First-principles data

Calculations on a Ga atom (bonded to 4 O; 3.03 Å from the defect) at an O vacancy (charge 0; the missing O was bonded to 2 In and 1 Ga; nearest metals In at 1.9 Å, In at 1.9 Å, Ga at 3.0 Å, In at 3.1 Å and Ga at 3.5 Å) in non-crystalline InGaZnO4 with DFT (r2SCAN) (remark: such values missed their lab check; a learned potential made the glass) yield a ⁷¹Ga quadrupole coupling constant (C_Q) of 26.7 MHz and an electric field gradient asymmetry parameter of 0.46.

Calculations on a Ga atom (bonded to 5 O; to 4 O without the defect; 3.70 Å from the defect) at an O vacancy (charge +2; the missing O was bonded to 1 In and 2 Ga; nearest metals Ga at 1.7 Å, Ga at 2.1 Å, In at 2.8 Å, Zn at 3.0 Å and Ga at 3.4 Å) in amorphous multicomponent oxide with In, Ga and Zn cations in a mole ratio of 1:4:1 with DFT (r2SCAN) (remark: such values missed their lab check; a learned potential made the glass) yield a ⁷¹Ga quadrupole coupling constant (C_Q) of -8.8 MHz and an electric field gradient asymmetry parameter of 0.52.